At the rev-vdW-DF2 on r2SCAN+rVV10 geometries level, one Xe atom in a-Si:H with 10 at.% H (H12Si108 model) (most favorable site in one cell, center to nearest glass atom 2.55 Å before insertion, shortest contact after insertion 2.72 Å for Xe–H) (remark: not checked against measurements; a learned potential made the glass) shows an insertion energy (from the gas phase, negative when bound) of -0.23 eV.
At the PBEsol on r2SCAN geometries level, interstitially incorporated Hf in amorphous Ta50C25N25 (initial guess: largest voids, structure relaxed, mean across sites) (remark: not checked against measurements; a learned potential made the glass) shows a dissolution energy relative to bulk Hf of -1.42 eV.